Simulation summary

HSE06 on r²SCAN geometries gives an O atom (bonded to 3 In and 1 Ga; 3.97 Å from the defect) at an O vacancy holding two H (charge 0; as two H on metals; the missing O was bonded to 2 In and 2 Ga; nearest metals In at 1.9 Å, Ga at 2.1 Å, In at 2.1 Å, Ga at 2.9 Å and Ga at 3.4 Å) in amorphous InGaO_x (In/Ga = 2/1) (remark: such values missed their lab check; a learned potential made the glass; includes a lasting rearrangement of the glass; the sign means little, as η is near 1) a ¹⁷O quadrupolar coupling constant C_Q of 1.65 MHz.
DFT (r2SCAN) gives Si substituting for Mo at the coincidence interface of tetragonal MoSi₂(110) with TiN(001) (antisite substitution at the most compressed Mo site, one antisite atom every 1.06 nm², surface cells coinciding 6:12, rotation angle 1.7°, TiN strained 2.7%/-3.8%) (remark: not checked against measurements; an idealized interface, with no sites tried inside the TiN) an impurity segregation energy with respect to a substitutional lattice site in bulk MoSi₂ (negative if bound) of -1.06 eV.
hybrid DFT (HSE06) predicts that a defect pair of a substitutional Mg impurity at the Hf site and a Cu interstitial defect in monoclinic HfO₂ (charge +2, spin 1/2, about C1 symmetry, nucleus: Cu with 4 O at 1.81 to 1.84 Å, 1 Mg at 2.49 Å and 1 Hf at 2.65 Å, part of the defect, 3.57 Å from the atom with the most spin) (remark: transition-metal guests' couplings missed their lab check) has an A_iso(⁶³Cu) of -6.70 MHz and a ⁶³Cu anisotropic hyperfine constant b (A∥ = a + 2b) of -0.49 MHz.
ωB97X-D3(BJ) predicts that the saddle point for the gas-phase ReF₆ + HCOOH → Re(HCOO)F₅ + HF protonolysis reaction (doublet-state reaction) has a forming H–F bond length of 0.97 Å and a BO_Mayer(H–F) of the forming bond of 0.84.
DFT (r2SCAN) gives H interstitial in amorphous In-Nb-O (In:Nb = 5:1) (charge +1, hydroxyl O bonded to In at 2.25, 2.31 and 2.38 Å, next O at 2.07 Å from H) (remark: a learned potential made the glass; this method's wavenumbers just missed their lab check) an O-H stretching vibration wavenumber without anharmonic correction of 3508 cm⁻¹, a d(O–H) of 0.978 Å and a Bader charge of the hydrogen atom of 0.58 e.
ωB97M(2) with measured sublimation enthalpies and rev-vdW-DF2's formation energy of the solid gives the reaction Co(iPr-amd)2(g) + 2 SiHCl3(g) → CoSi(s) + 2 CH3CH(CH3)NC(CH3)NC(CH3)CH3(g) + SiCl4(g) + H2(g) + 2 HCl(g) (iPr-amd: N,N'-diisopropylacetamidinate) (remark: the same calculation in ωB97M-V missed its lab check) a reaction enthalpy at 298 K of 1.46 eV.
rev-vdW-DF2 gives the band of the antisymmetric N-H stretch of weakly hydrogen-bonded NH2 bonded to Hf and Si (one mode per cell) at the reacting site after the step N-Hf(NH2)(NEtMe)2* + NH3 → N-Hf(NH2)2(NEtMe)* + HNEtMe (earlier: Hf(NEtMe)4 binds at N-H and loses NEtMe as HNEtMe, then NH3 replaces the grafted group's NEtMe with NH2, releasing HNEtMe) on (0001)-oriented β-Si₃N₄ with 6.0 NH₂ and 6.0 NH surface species per nm² (1.5 nm² per periodic cell) (remark: not checked against measurements; the product may have lower forms) an infrared intensity per cell for polarization perpendicular to the surface of 0.3 km/mol.
DFT (r2SCAN) predicts that an O atom (bonded to 1 In and 3 Zn; 2.95 Å from the defect) at an O vacancy (charge +2; the missing O was bonded to 1 In and 3 Zn; nearest metals Zn at 1.8 Å, In at 2.5 Å, Zn at 2.5 Å, Zn at 2.6 Å and In at 3.3 Å) in amorphous InZnO_x (In/Zn = 1/2) (remark: such values missed their lab check; a learned potential made the glass; includes a lasting rearrangement of the glass; the sign means little, as η is near 1) has a ¹⁷O quadrupolar coupling constant C_Q of -1.97 MHz and an asymmetry η_Q of the quadrupole coupling tensor of 0.93.
DFT (r2SCAN) gives N at the Σ9 (114)[1-10] symmetric tilt grain boundary in fcc Ir (interstitial, 0.8 solute atoms per nm²) (remark: a lower structure may exist) a shortest nitrogen-iridium distance of 2.03 Å, a net atomic charge of the N solute from Bader analysis of -0.94 e and a solute-induced expansion normal to the boundary (relative to the clean boundary) of 0.04 Å.
DFT (r2SCAN) gives a Ga atom (bonded to 4 O; to 5 O without the defect; 2.32 Å from the defect) at an O vacancy (charge +2; the missing O was bonded to 2 In and 2 Ga; nearest metals Ga at 2.3 Å, In at 2.4 Å, Ga at 2.4 Å, In at 2.4 Å and Ga at 3.3 Å) in amorphous InGaO_x (In/Ga = 1/2) (remark: such values missed their lab check; a learned potential made the glass) a C_Q(⁷¹Ga) of -11.7 MHz and an asymmetry η_Q of the quadrupole coupling tensor of 0.53.
RPBE at r²SCAN's lattice gives Si on Al's site next to Si on Al's site in theta-Al2O3 [C2/m] (charge -2, Cs symmetry, local vibrational mode: the only one, mainly a stretch of O-Si) (remark: its lab check passed, but had no case like this; may lie within the host's longitudinal optical band) a harmonic vibrational frequency of 983 cm⁻¹.
r²SCAN+rVV10 predicts that the ligand transfer F* + Ga(CH3)3 → CH3* + GaF(CH3)2, which hands CH3 to a top Si atom (originally bonded to 3 O and 1 F) on amorphous SiO2 with 4.1 F per nm² (1.45 nm² cell) (remark: one patch of a glass that a learned potential made; the surface is metastable, as it has a lower form) has a zero-point vibrational energy correction to the barrier from the adsorbed state of 0.04 eV, a ΔZPE‡ (separated reactants → TS) of 0.07 eV, a ZPE correction to the adsorption energy before reaction of 0.04 eV and a ZPVE correction to ΔE_rxn (separated products relative to separated reactants) of 0.03 eV.
hybrid DFT (HSE06) gives a defect pair of a substitutional Na impurity at the Zn site and an O vacancy in ZnO (total magnetization (μB): 1 for q = 0, 0 for q = -1) (remark: one charge is never the lowest (negative U)) a (0/-) thermodynamic transition level above the valence band edge of 1.99 eV and a (0/-) thermodynamic transition level below the conduction band edge of 0.56 eV.
PBE0-D3(BJ)/SMD//B3LYP-D4 predicts that the aqueous cleavage of the Si-N bond of Si(NH2)3-NH2 (a cluster model of silicon nitride) by H3PO4 (1 further explicit water, etchant at 1 mol/L, associative path) (remark: this method missed its lab check; the change with temperature is unreliable; ωB97M-V's Si-N barriers are far below those from measured etch rates) has a log10 of the Eyring rate constant per bond (s⁻¹) at 80 °C and 1 M etchant of 6.7 and a log10 of the Eyring rate constant per bond (s⁻¹) at 160 °C and 1 M etchant of 8.3.
HSE06 (relaxed in HSE06) predicts that H interstitial defect in a-In-Ga-Sn-Zn-O (In:Ga:Sn:Zn = 2:1:1:2 at.) (145-atom cell, configuration 1, Fermi energy at the conduction band edge, ½H₂ reference) (remark: a learned potential made the glass; the activation energy is too high, to judge by measurements on In-Ga-Zn oxides) has an E_f + E_m (lowest formation energy, long-range migration barrier), q = +1 of 0.38 eV.
optB88-vdW//rev-vdW-DF2 gives the reaction Co(CH3N(CH2)CH2CH2N(CH3)CH3)* → Co* + CH3N(CH2)CH2CH2N(CH3)CH3* on Al/Co-terminated CoAl(110) precovered with 2.2 I per nm² (slab cell with a surface area of 0.91 nm²) (remark: the same calculation in rev-vdW-DF2 missed its lab check on clean surfaces' barriers; the barrier may be too high, as the path starts above the reactants' lowest state; only an estimate, as no saddle converged; the clean surface's value is doubtful) a change in transition-state energy from the clean surface, with both energies relative to the gas of 0.09 eV.
DD-PBE0 on HSE06 geometries predicts that a substitutional Si impurity at the Y site in cubic Y₂O₃ (charge 0, spin 1/2, on the Y site with 6 O at a mean 2.28 Å, about C1 symmetry, nucleus: O with 4 Y at 2.21 to 2.30 Å, 4.17 Å from the atom with the most spin) (remark: this charge is never the stable one) has an isotropic ¹⁷O HFCC of -14.1 MHz, an axial component of the ¹⁷O hyperfine tensor, (A∥ − A_iso)/2 of -2.57 MHz and an atomic spin population (Voronoi partitioning) of 0.059 electrons.
DFT (PBEsol) predicts that Mg diffusion along the coincidence-site-lattice interface between Cu(111) and O-terminated α-quartz SiO₂(0001) (near-coincidence 4:1 cell, rotated through 0°, SiO₂ layer under 2.8% and 2.8% in-plane strain) (remark: the same calculation in r2SCAN missed its lab check; an idealized interface; the defect probably lies lower away from the interface) has an activation energy for diffusion along [1̄01] (including any defect formation energy) of 1.89 eV.
transition-state theory with Eckart tunneling on r²SCAN-D4//ωB97X-D3(BJ) predicts that the gas-phase reaction of RhH(CO)₃ with PH₃ giving the oxidative-addition product RhH₂(PH₂)(CO)₃ (remark: the same calculation in ωB97M-V missed its lab check on rates; may be far slower at low pressure) has a log₁₀[k_∞(100 °C)/(cm³ molec⁻¹ s⁻¹)] of -12.6, a log₁₀[k_∞(200 °C)/(cm³ molec⁻¹ s⁻¹)] of -12.8, a log₁₀[k_∞(300 °C)/(cm³ molec⁻¹ s⁻¹)] of -12.9 and a log₁₀[k_∞(400 °C)/(cm³ molec⁻¹ s⁻¹)] of -13.0.
RPBE on r²SCAN geometries predicts that the recoil ejection of F from the surface of clean Al(100) + 3.1 F/nm² (topmost F, bonded to 1 surface Al atom, initial velocity along the outward normal, 1.27 nm² supercell, T = 0 K) (remark: the same calculation in r2SCAN missed its lab check on differences between elements' cohesive energies) has an energy cost of removing a neutral fluorine atom with all atomic positions fixed of 6.73 eV.
hybrid DFT (HSE06) predicts that vanadium (V, which isn't a vacancy) on Ga's site in β-Ga2O3 [C2/m] (on the Ga site with 6 O neighbours at a mean 2.00 Å, net spin 0 μB at charge +2 and 1 μB at charge +1, in a metastable form at charge +2) (remark: such energies were too low in their lab check) has an E_em for electron capture at q = +2 (vertical, if radiative) of 1.94 eV.
ωB97X-D3(BJ) predicts that gaseous Cr(C6H6)(CO)2 (name: (benzene)dicarbonylchromium) (remark: a ground state's spin is unsure) has a zero point energy (ZPE) of 3.251 eV.
CCSD(T)//ωB97X-D3(BJ) gives gaseous IrS3 (name: iridium trisulfide) (remark: not checked against measurements; this method's vertical and adiabatic electronic energies are in an impossible order, so at least one is poor) an ionisation energy (vertical) of 8.38 eV.
rev-vdW-DF2 predicts that the band of the Mo-O stretch of O bonded to Mo (one mode per cell) at the reacting site after the step O-MoO2Cl* + H2O → O-MoO2(OH)* + HCl (earlier: MoO2Cl2 binds at O-H and loses Cl as HCl) on amorphous InGaZnO₄ surface with 6.9 OH groups per nm² (1.2 nm² per periodic cell) (remark: such values missed their lab check in r2SCAN+rVV10; one small patch, and a learned potential made the glass; the product may have lower forms) has a harmonic frequency of 944 cm⁻¹.
rev-vdW-DF2//r²SCAN+rVV10 predicts that the etch step *CoF + *F → CoF2(g) (the Co is an adatom, and takes F from the terrace) on Co(0001) with 1.2 F per nm² on its terrace (0.84 nm² cell) (remark: not checked against measurements; the open-shell product is less sure) has an effective activation energy E_a,eff (largest uphill climb from any state to a later one, desorption included) of 2.64 eV.
hybrid DFT (HSE06) gives a substitutional Mn impurity at the Ti site in anatase (TiO₂) (total magnetization (μB): 2 for q = +1, 3 for q = 0) (remark: the same atoms are lower as another defect; the spin is unsure; may be a broken-symmetry spin state; such values missed their lab check) an accepting-mode phonon energy ħΩ for charge state +1, along the +1/0 configuration coordinate of 38 meV, a ΔE_rel at q = 0, initial geometry q = +1 of 1.36 eV, an electron–phonon coupling strength (Huang–Rhys factor) in charge state 0, from the geometry of charge state +1 of 26, an accepting-mode phonon energy ħΩ for charge state 0, along the +1/0 configuration coordinate of 47 meV and a full width at half maximum of the emission band at 0 K for electron capture at charge +1 of 0.59 eV.
DFT (r2SCAN) predicts that an In atom (bonded to 6 O; 3.49 Å from the defect) at an O vacancy (charge 0; the missing O was bonded to 1 In, 1 Ga and 2 Zn; nearest metals Ga at 1.7 Å, Zn at 2.0 Å, In at 2.4 Å, Zn at 2.5 Å and Ga at 3.2 Å) in amorphous InGaZnO_x (In/Ga/Zn molar ratio 3/2/1) (remark: not checked against measurements; a learned potential made the glass; with the core hole its sign may differ) has an In 1s XPS binding energy shift (initial-state approximation) referenced to the mean of all In sites in the defect-free film of -0.04 eV and a change in the atom's initial-state In 1s binding energy on introducing the defect of -0.03 eV.
DD-PBE0 gives interstitial O in amorphous In-Ga-Zn oxide (In:Ga:Zn = 1:4:1) (mean over sites) (remark: a learned potential made the glass; not checked against measurements; it may sooner change its charge at some sites; a lower hop is often missed) a lowest single-hop barrier (charge -2, the spare oxide ion moves on) of 0.90 eV.
r²SCAN ΔSCF on r²SCAN+rVV10 geometries gives a surface Mo atom (bonded to H and 10 Mo, and to Al of the adsorbate; level with the adsorbate-free surface's top heavy atom) beside the adsorbed product of the step AlHMe2 → AlMe2* + H* on adsorbate-free Mo(110) (coverage 0.89 × 10¹⁴ cm⁻²) (remark: its lab check passed, but had no case like this; the product may have lower forms) a Mo 3d5/2 core-level binding energy (CLBE, Fermi-level reference, aligned to one measured peak) of 227.60 eV, a Mo 3d5/2 BE shift from the substrate signal of -0.29 eV, a Mo 3d5/2 CLS in the initial-state approximation, relative to the substrate peak of -0.23 eV and a final-state contribution to the Mo 3d5/2 core-level shift relative to the substrate peak of -0.06 eV.
r²SCAN ΔSCF predicts that an O atom (neighbours Ga at 1.85 Å (which has 3 O), Zn at 2.00 Å (4 O), Zn at 2.02 Å (4 O), Zn at 2.30 Å (4 O); 2.56 Å from the defect) at an O vacancy holding one H (charge +1; as H on metal; the missing O was bonded to 1 Ga and 3 Zn; nearest metals Ga at 1.7 Å, Zn at 2.0 Å, Zn at 2.3 Å, Zn at 2.4 Å and Zn at 3.4 Å) in amorphous Ga-Zn oxide (Ga:Zn = 1:5) (remark: not checked against measurements; a learned potential made the glass; without the cell's charged background, about 0.2 eV higher per unit of positive charge) has a ΔBE(O 1s) relative to the O mean in the defect-free film of 0.53 eV.
HSE06 at r²SCAN's lattice gives a defect pair of a substitutional O impurity at the N site and a substitutional O impurity at the N site in AlN (charge 0, C1 symmetry, atom: the defect's O with the shorter distance to its nearest Al, with 3 Al as neighbours) an Einstein frequency along the stiffest axis (all other atoms fixed) of 619 cm⁻¹.
DFT (r2SCAN) gives Be on In's site next to O on P's site in zinc-blende InP [F-43m] (charge +2, Cs symmetry, atom: the defect's O, with 1 Be and 1 P as neighbours) a Be-O-P angle of 133 deg.